DFT results

With r2SCAN+rVV10, we obtain for the (110) surface of MnCo4 in I4/m (7.7 Å film) a density of states within about 0.2 eV of the Fermi level of 0.750 states/eV per atom, a spin polarisation near the Fermi level of -59.02 % and a largest spin moment on one atom of 3.550 μB.

With HSE06, we obtain for Ti4Co5Ag in P4/mmm a density of states within about 0.2 eV of the Fermi level of 0.438 states/eV per atom.

With AM05, we obtain for W₄Rh₅Zn in P4/mmm a density of states within about 0.2 eV of the Fermi level of 0.473 states/eV per atom.

With HSE06, we obtain for Au₂Sn₂Sb in Cmc2₁ a density of states within about 0.2 eV of the Fermi level of 0.355 states/eV per atom.